DFT results

Task: estimate the r2SCAN+rVV10 result for AgBaLaSeTe₂ [Cmcm].
Answer: specific heat cv at 298 K 0.204 J/g·K

Q: What does r2SCAN and r2SCAN+rVV10 give for Ca3BiP [Pnma]?
A: The high-frequency dielectric constant ε∞ is 8.62, the ionic contribution to the dielectric constant is 11.2, the real part of the refractive index is 2.94, the optical anisotropy Δn is 0.075, the reflectance in the transparent region below the gap is 0.242 and the electronic polarizability is 26.5 Å³ per formula unit.

Q: What does r²SCAN give for Sr6Al7O16 [I-43d]?
A: The nearest-neighbour bond length d(Al–O) is 1.73 Å and the nearest-neighbour bond length d(Sr–O) is 2.48 Å.

Q: What does r2SCAN+SOC give for negative charge carriers (e⁻) in Al₃CaLaO₇ [P2₁]?
A: The absolute Seebeck coefficient S(T = 900 K) at doping level N = 1e+18 cm⁻³ is -559 μV/K, the absolute Seebeck coefficient S(T = 900 K) at doping level N = 1e+19 cm⁻³ is -362 μV/K, the absolute Seebeck coefficient S(T = 900 K) at doping level N = 1e+20 cm⁻³ is -175 μV/K and the absolute Seebeck coefficient S(T = 900 K) at doping level N = 1e+21 cm⁻³ is -35 μV/K.

Q: What does r²SCAN give for HKO₃Se [P-1]?
A: The frequency of the highest phonon mode is 3191 cm⁻¹, the frequency of the uppermost LO branch as q → 0 is 3191 cm⁻¹, the average phonon frequency is 529 cm⁻¹, the Debye characteristic temperature from the first moment of the phonon spectrum is 1015 K, the widest phononic band gap is 1850 cm⁻¹ and the ZPE is 98.4 meV per atom.

Q: What does HSE06+SOC give for holes in O₅SiSrZr [C2/c]?
A: The absolute Seebeck coefficient S(T = 600 K) at doping level N = 1e+18 cm⁻³ is 797 μV/K, the absolute Seebeck coefficient S(T = 600 K) at doping level N = 1e+19 cm⁻³ is 598 μV/K, the absolute Seebeck coefficient S(T = 600 K) at doping level N = 1e+20 cm⁻³ is 400 μV/K and the absolute Seebeck coefficient S(T = 600 K) at doping level N = 1e+21 cm⁻³ is 202 μV/K.

Task: estimate the r2SCAN+rVV10 result for BrNdS [P2₁/c].
Answer: rms atomic displacement of neodymium per Cartesian direction at 0 K 0.036 Å, rms atomic displacement of sulfur per Cartesian direction at 0 K 0.052 Å and rms atomic displacement of bromine per Cartesian direction at 0 K 0.051 Å

Q: What does PBEsol on HSE06 bands+SOC give for holes in 2H-SnS2 [P-3m1]?
A: The transport effective mass along the a axis at 300 K is 4.7 m0 and the transport effective mass in the c direction at 300 K is 0.63 m0.

Task: estimate the HSE06+SOC result for BiMgO₃ [Pnma].
Answer: thermoelectric power of the undoped crystal parallel to the c axis at 300 K 22 μV/K, thermoelectric power of the undoped crystal parallel to the c axis at 600 K -36 μV/K and thermoelectric power of the undoped crystal parallel to the c axis at 900 K -63 μV/K

Task: estimate the r2SCAN+rVV10 result for CuCd2GaTe4 [I-42m].
Answer: rms displacement of Te along c at 298 K 0.115 Å and rms vibrational amplitude of tellurium in a direction perpendicular to c at 298 K 0.117 Å

Task: estimate the r²SCAN result for F₆Na₂Sn [P4₂/mnm].
Answer: frequency of the highest phonon mode 605 cm⁻¹, frequency of the uppermost LO branch as q → 0 605 cm⁻¹, average phonon frequency 264 cm⁻¹, Debye characteristic temperature from the first moment of the phonon spectrum 506 K, widest phononic band gap 121 cm⁻¹ and ZPE 49.0 meV per atom

Task: estimate the HSE06+SOC result for holes in O₄SnZr [C2/c].
Answer: peak relaxation-time-normalized power factor at 300 K 12 ×10¹⁰ W/(m K² s), peak relaxation-time-normalized power factor at 600 K 36 ×10¹⁰ W/(m K² s) and peak relaxation-time-normalized power factor at 900 K 48 ×10¹⁰ W/(m K² s)

Q: What does r2SCAN+SOC give for holes in CdSb₂Si [I-42d] (remark: The undoped crystal's own electrons and holes change the coefficient by 10 μV/K or more up to 10¹⁹ per cm³ at 900 K, and the second set's often at heavier doping and lower temperature too. Those values hang on the gap, and on giving electrons and holes the same relaxation time. r2SCAN usually makes a gap too narrow. HSE06 gives these bands a gap of 0.84 eV)?
A: The absolute Seebeck coefficient S(T = 600 K) at doping level N = 1e+18 cm⁻³ is 458 μV/K, the absolute Seebeck coefficient S(T = 600 K) at doping level N = 1e+19 cm⁻³ is 279 μV/K, the absolute Seebeck coefficient S(T = 600 K) at doping level N = 1e+20 cm⁻³ is 140 μV/K and the absolute Seebeck coefficient S(T = 600 K) at doping level N = 1e+21 cm⁻³ is 58 μV/K.

Task: estimate the r2SCAN+rVV10 result for HISr [P4/nmm].
Answer: nearest-neighbour bond length d(Sr–H) 2.51 Å and nearest-neighbour bond length d(Sr–I) 3.39 Å

Q: What does r²SCAN give for BaCa4Cu2N4 [P4/ncc]?
A: The frequency of the highest phonon mode is 679 cm⁻¹, the frequency of the uppermost LO branch as q → 0 is 679 cm⁻¹, the average phonon frequency is 263 cm⁻¹, the Debye characteristic temperature from the first moment of the phonon spectrum is 505 K, the widest phononic band gap is 113 cm⁻¹ and the ZPE is 48.9 meV per atom.

Task: estimate the r2SCAN+U and HSE06 result for FeNiO₃ [R3] (remark: signs depend on the cell's orientation).
Answer: piezoelectric constant d11 -2.2 pC/N, piezoelectric constant d14 -1.0 pC/N, piezoelectric constant d15 -0.1 pC/N, piezoelectric constant d22 0.2 pC/N, piezoelectric constant d31 0.8 pC/N and piezoelectric constant d33 -2.1 pC/N

Task: estimate the r²SCAN result for Al₂NiSc [Cmcm].
Answer: electron-phonon interaction constant λel-ph 0.25, percentage of the electron-phonon coupling constant λ from the three lowest branches 23 %, Tc 0.00 K, anisotropic superconducting transition temperature 0.00 K, γ (with electron-phonon mass enhancement) 4.7 mJ/(K² mol of formula units) and D(EF) including both spins 0.40 per eV per atom

Q: What does r²SCAN give for Ba₂O₆PrRu [C2/m]?
A: The u_rms(Ru) along a at 298 K is 0.058 Å, the rms displacement of Ru along the b axis at 298 K is 0.056 Å, the rms displacement of Ru along c at 298 K is 0.056 Å, the u_rms(O) along a at 298 K is 0.109 Å, the rms displacement of O along the b axis at 298 K is 0.115 Å and the rms displacement of O along c at 298 K is 0.107 Å.

Q: What does r2SCAN+SOC give for holes in BaCdAsF [P4/nmm]?
A: The absolute Seebeck coefficient S(T = 600 K) at doping level N = 1e+18 cm⁻³ is 606 μV/K, the absolute Seebeck coefficient S(T = 600 K) at doping level N = 1e+19 cm⁻³ is 410 μV/K, the absolute Seebeck coefficient S(T = 600 K) at doping level N = 1e+20 cm⁻³ is 224 μV/K and the absolute Seebeck coefficient S(T = 600 K) at doping level N = 1e+21 cm⁻³ is 83 μV/K.

Q: What does HSE06+SOC give for negative charge carriers (e⁻) in AgF₃Mg [R-3c]?
A: The peak relaxation-time-normalized power factor at 300 K is 2.9 ×10¹⁰ W/(m K² s), the peak relaxation-time-normalized power factor at 600 K is 8.2 ×10¹⁰ W/(m K² s) and the peak relaxation-time-normalized power factor at 900 K is 15 ×10¹⁰ W/(m K² s).

Task: estimate the r²SCAN result for CaMg3Si4O12 [C2].
Answer: average phonon frequency of the Ca atoms 234 cm⁻¹, average phonon frequency of the Mg atoms 322 cm⁻¹, average phonon frequency of the Si atoms 592 cm⁻¹ and average phonon frequency of the O atoms 517 cm⁻¹

Q: What does HSE06+SOC give for negative charge carriers (e⁻) in O₅V₂ [Pnma]?
A: The absolute Seebeck coefficient S(T = 900 K) at doping level N = 1e+18 cm⁻³ is -803 μV/K, the absolute Seebeck coefficient S(T = 900 K) at doping level N = 1e+19 cm⁻³ is -605 μV/K, the absolute Seebeck coefficient S(T = 900 K) at doping level N = 1e+20 cm⁻³ is -406 μV/K and the absolute Seebeck coefficient S(T = 900 K) at doping level N = 1e+21 cm⁻³ is -208 μV/K.

Task: estimate the r²SCAN result for SrZn(SO4)2 [R-3].
Answer: rms atomic displacement of strontium per Cartesian direction at 298 K 0.106 Å, rms atomic displacement of zinc per Cartesian direction at 298 K 0.090 Å, rms atomic displacement of sulfur per Cartesian direction at 298 K 0.077 Å and rms atomic displacement of oxygen per Cartesian direction at 298 K 0.102 Å

Task: estimate the r²SCAN result for C₆Cs₂KN₆Rh [P2₁/c].
Answer: rms atomic displacement of cesium per Cartesian direction at 298 K 0.214 Å, rms atomic displacement of potassium per Cartesian direction at 298 K 0.174 Å, rms atomic displacement of rhodium per Cartesian direction at 298 K 0.151 Å, rms atomic displacement of carbon per Cartesian direction at 298 K 0.179 Å and rms atomic displacement of nitrogen per Cartesian direction at 298 K 0.231 Å